Computed values

Within HSE06, N on O's site with added H near the interface of amorphous HfO2 on amorphous InGaZn4O7 (2.7 Å into the amorphous InGaZn4O7 from interface 1) (remark: one site in one model; the glass itself may hold the carrier; the passivant doesn't stay bonded at the defect; includes a wider rearrangement of the stack; this method missed its lab check) is found to have a Fermi level above the amorphous InGaZn4O7 VBM at which charge states +4 and 0 have equal formation energy of 1.58 eV.
Within TASK, Zn-site Sn with added H close to the a-Al2O3/a-InGaZn4O7 interface (0.3 Å into the a-InGaZn4O7 from interface 1) (remark: one site in one model; a metastable level in HSE06; the glass itself may hold the carrier; its depth differs with its charge; the same calculation in HSE06 missed its lab check) is found to have a Fermi level above the amorphous InGaZn4O7 VBM at which charge states +3 and +2 have equal formation energy of 1.99 eV.